With rev-vdW-DF2, we obtain for loss of one F atom from adsorbed Al(CH<sub>3</sub>)<sub>2</sub>ClF to the surface, forming Al(CH<sub>3</sub>)<sub>2</sub>Cl* and F*, on Al-terminated Al<sub>3</sub>Ti(110) a length of the breaking Al-F bond in the transition state of 2.37 Å, an absolute value of the transition-state imaginary frequency, frozen slab of 166 cm-1, a net atomic Bader charges summed over the adsorbate in the transition state of -1.13 e and a ZPE correction to E<sub>a</sub>,fwd of -0.04 eV.